Calculated properties

Q: What does r2SCAN+rVV10 on rescaled r2SCAN geometries give for C in an interstitial position in TiSi$_2$ (space group Cmcm) (under 1 bar each of CH4 and H2, if no compound forms) (remark: not checked against measurements)?
A: The log10 of the carbon solubility (atoms per host atom) at 100 °C is -39.9, the log10 of the carbon solubility (atoms per host atom) at 400 °C is -20.1 and the log10 of the carbon solubility (atoms per host atom) at 800 °C is -10.6.